DFT results

formula	system	theory	remark	result
polar Pca2₁ phase of ZrO2 with 6.25 cat.% Sc and compensating vacancies on 1.56% of O sites	(001) film, +3% biaxial strain, Zr30Sc2O63 SQS cell, homogeneous polarization switching via Pbcm with O crossing the cation planes	r2SCAN+rVV10	not checked against measurements	polarization reversal barrier 145.0 meV per formula unit; energy of the switched state referenced to the as-built state, dopants staying on the same sites 2.1 meV per formula unit; c-axis spontaneous polarization, half the polarization change on switching 72.0 μC cm⁻²
w-Al0.67Sc0.33N:La with La at 16.7% of cation sites	fully relaxed, one Al24Sc16La8N48 SQS, lowest unconstrained polarization switching pathway found for 48 f.u.	DFT-LDA	not checked against measurements	polarization reversal barrier 34.5 meV per formula unit
w-Al0.67Sc0.33N:Ga with Ga at 8.33% of cation sites	(0001) film, -2% biaxial strain, one Al28Sc16Ga4N48 SQS, lowest-barrier unconstrained switching path found, 48 f.u.	HSE06 on r2SCAN+rVV10 geometries	not checked against measurements	polarization reversal barrier 70.9 meV per formula unit
Gd,Ce-codoped polar orthorhombic (Pca2_1) ZrO2 with Gd on 6.25% and Ce on 3.12% of the cation sites and compensating vacancies on 1.56% of the O sites	fully relaxed, one Zr29Gd2CeO63 SQS, lowest unconstrained polarization switching pathway found for 32 f.u.	r2SCAN+rVV10	not checked against measurements	polarization reversal barrier 27.4 meV per formula unit
w-Al0.75Sc0.25N:La with La at 16.7% of cation sites	fully relaxed, one Al28Sc12La8N48 SQS, uniform switching through the layered hexagonal (P6_3/mmc) structure	r2SCAN meta-GGA	not checked against measurements	polarization reversal barrier 189.3 meV per formula unit; energy of the switched state referenced to the as-built state, dopants staying on the same sites -7.9 meV per formula unit; c-axis spontaneous polarization, half the polarization change on switching 104.1 μC cm⁻²
w-GaN:Gd with Gd at 16.7% of cation sites	(0001) film, -1% biaxial strain, one Ga40Gd8N48 SQS, lowest-barrier unconstrained switching path found, 48 f.u.	DFT (PBEsol)	not checked against measurements	polarization reversal barrier 92.0 meV per formula unit
B4-type AlN with 25% of its cation sites occupied by La, columnar dopant ordering along the c axis	no applied stress, Al36La12N48 supercell, polarity inversion in 48 f.u. via the lowest-energy unconstrained route found	r2SCAN meta-GGA	not checked against measurements	polarization reversal barrier 61.1 meV per formula unit
w-Al0.67Sc0.33N:(Ca,O) with Ca substituting 4.17% of cations and O substituting 4.17% of anions	fully relaxed, one Al30Sc16Ca2N46O2 SQS, uniform switching through the layered hexagonal (P6_3/mmc) structure	DFT-LDA	not checked against measurements	polarization reversal barrier 54.7 meV per formula unit; energy of the switched state referenced to the as-built state, dopants staying on the same sites 6.2 meV per formula unit; c-axis spontaneous polarization, half the polarization change on switching 97.9 μC cm⁻²
polar Pca2₁ phase of HfO2 with 12.5 cat.% Lu and compensating vacancies on 3.12% of O sites	stress-free, single Hf28Lu4O62 special quasirandom structure, collective polarization reversal through the Pbcm intermediate with oxygen crossing the cation planes	HSE06 on r2SCAN+rVV10 geometries	not checked against measurements	polarization reversal barrier 223.4 meV per formula unit
polar orthorhombic ZrO2 (space group 29) with a cation-site Ge fraction of 6.25%	fully relaxed, one Zr30Ge2O64 SQS, lowest unconstrained polarization switching pathway found for 32 f.u.	r2SCAN+rVV10	not checked against measurements; the path passes a structure below both polar states	polarization reversal barrier 4.8 meV per formula unit
polar orthorhombic Hf0.5Zr0.5O2 (space group 29) with a cation-site Ge fraction of 6.25%	(111) film, -1% biaxial strain, one Hf15Zr15Ge2O64 SQS, lowest-barrier unconstrained switching path found, 32 f.u.	DFT-LDA	not checked against measurements	polarization reversal barrier 12.4 meV per formula unit
polar Pca2₁ phase of ZrO2 with 6.25 cat.% Y and compensating vacancies on 1.56% of O sites	(111) film, 0% biaxial strain, one Zr30Y2O63 SQS, lowest-barrier unconstrained switching path found, 32 f.u.	DFT (PBEsol)	not checked against measurements	polarization reversal barrier 27.9 meV per formula unit
wz-AlN:Mg,Ti with 16.7% Mg and 16.7% Ti as percentages of all cation sites	fully relaxed, one Al32Mg8Ti8N48 SQS, uniform switching through the layered hexagonal (P6_3/mmc) structure	r2SCAN+rVV10	not checked against measurements	polarization reversal barrier 91.5 meV per formula unit; energy of the switched state referenced to the as-built state, dopants staying on the same sites -1.3 meV per formula unit; c-axis spontaneous polarization, half the polarization change on switching 124.4 μC cm⁻²
Al,Y-codoped polar orthorhombic (Pca2_1) Hf0.5Zr0.5O2 with Al on 6.25% and Y on 6.25% of the cation sites and compensating vacancies on 3.12% of the O sites	stress-free, single Hf14Zr14Al2Y2O62 special quasirandom structure, collective polarization reversal through the Pbcm intermediate with oxygen crossing the cation planes	r2SCAN meta-GGA	not checked against measurements	polarization reversal barrier 159.9 meV per formula unit; energy of the switched state referenced to the as-built state, dopants staying on the same sites 6.3 meV per formula unit; c-axis spontaneous polarization, half the polarization change on switching 78.6 μC cm⁻²
polar orthorhombic (Pca21) Hf0.5Zr0.5O2 with Lu on 12.5% of the cation sites and compensating vacancies on 3.12% of the O sites	stress-free, one quasi-random Hf14Zr14Lu4O62 cell, uniform polarization reversal through the tetragonal structure	r2SCAN+rVV10	not checked against measurements	polarization reversal barrier 27.0 meV per formula unit; energy of the switched state referenced to the as-built state, dopants staying on the same sites 25.7 meV per formula unit; c-axis spontaneous polarization, half the polarization change on switching 37.4 μC cm⁻²
Gd,Ge-codoped polar orthorhombic (Pca2_1) ZrO2 with Gd on 6.25% and Ge on 3.12% of the cation sites and compensating vacancies on 1.56% of the O sites	σ = 0, Zr29Gd2GeO63 SQS (one configuration), homogeneous P reversal through P4_2/nmc	HSE06 on r2SCAN+rVV10 geometries	not checked against measurements; probably an upper bound	polarization reversal barrier 29.5 meV per formula unit
w-Al0.75Sc0.25N:In with In at 16.7% of cation sites	fully relaxed, one Al28Sc12In8N48 SQS, uniform switching through the layered hexagonal (P6_3/mmc) structure	r2SCAN+rVV10	not checked against measurements	polarization reversal barrier 174.9 meV per formula unit; energy of the switched state referenced to the as-built state, dopants staying on the same sites 3.1 meV per formula unit; c-axis spontaneous polarization, half the polarization change on switching 115.9 μC cm⁻²
w-AlN:Y with Y at 41.7% of cation sites	fully relaxed, one Al28Y20N48 SQS, uniform switching through the layered hexagonal (P6_3/mmc) structure	HSE06 on r2SCAN+rVV10 geometries	not checked against measurements	polarization reversal barrier 151.0 meV per formula unit
wurtzite ZnO with Sr on 8.33% of the cation sites	stress-free, one quasi-random Zn44Sr4O48 cell, uniform polarization reversal through the layered hexagonal structure	r2SCAN meta-GGA	not checked against measurements	polarization reversal barrier 127.7 meV per formula unit; energy of the switched state referenced to the as-built state, dopants staying on the same sites 0.4 meV per formula unit; c-axis spontaneous polarization, half the polarization change on switching 79.8 μC cm⁻²
polar orthorhombic Hf0.5Zr0.5O2 (space group 29) with a cation-site Ti fraction of 9.38%	unstressed, a single quasi-random Zr15Hf14Ti3O64 supercell, uniform P reversal in which polar and spacer layers trade places	DFT-LDA	not checked against measurements; another path to the same state is lower	polarization reversal barrier 111.5 meV per formula unit
polar Pca2₁ phase of HfO2 with 6.25 cat.% Er and compensating vacancies on 1.56% of O sites	σ = 0, Hf30Er2O63 SQS (one configuration), homogeneous P reversal through P4_2/nmc	DFT-LDA	not checked against measurements; the tetragonal structure is distorted	polarization reversal barrier 60.4 meV per formula unit; energy of the switched state referenced to the as-built state, dopants staying on the same sites 14.2 meV per formula unit; c-axis spontaneous polarization, half the polarization change on switching 52.0 μC cm⁻²
wz-AlN:Mg,Zr with 25% Mg and 25% Zr as percentages of all cation sites	fully relaxed, one Al24Mg12Zr12N48 SQS, lowest unconstrained polarization switching pathway found for 48 f.u.	HSE06 on r2SCAN+rVV10 geometries	not checked against measurements	polarization reversal barrier 35.4 meV per formula unit
polar Pca2₁ phase of ZrO2 with 3.12 cat.% Gd and 3.12 cat.% Nb	σ = 0, Zr30GdNbO64 SQS (one configuration), homogeneous P reversal through P4_2/nmc	DFT (PBEsol)	not checked against measurements	polarization reversal barrier 36.5 meV per formula unit; energy of the switched state referenced to the as-built state, dopants staying on the same sites -2.2 meV per formula unit; c-axis spontaneous polarization, half the polarization change on switching 54.1 μC cm⁻²
wurtzite-phase ZnO	film orientation (0001), biaxial strain +3%, switching path: uniform, via layered hexagonal	DFT (PBEsol)	not checked against measurements	polarization reversal barrier 117.4 meV per formula unit